DFT results

Calculations on a defect pair of aluminum substituting for lanthanum and zirconium substituting for lanthanum in A-La2O3 (charge 0, spin 1/2, about Cs symmetry, nucleus: La with 7 O at 2.40 to 2.65 Å, 4.01 Å from the atom with the most spin, mean of 2 alike) with HSE06 hybrid DFT (remark: hardly checked against measurements for such a metal; this charge is never the stable one; the isotropic part lacks core polarization) yield an eigenvalue of the ¹³⁹La hyperfine interaction tensor with the smallest absolute value of 17.6 MHz, a principal ¹³⁹La hyperfine coupling of second-largest magnitude of 18.1 MHz and a largest-magnitude principal value of the ¹³⁹La hyperfine tensor of 20.2 MHz.